Calculated properties

Y3SbO7 [Cmcm] by r2SCAN meta-GGA -> bulk modulus 170 GPa
Sc4YSbAs4 [I4/m] by r2SCAN meta-GGA -> bulk modulus 83 GPa
Cd13Tl2Te16 [P-4m2] by r2SCAN+rVV10 -> bulk modulus 37 GPa
Cu2CaO4 [Ccce] by r2SCAN meta-GGA -> bulk modulus 75 GPa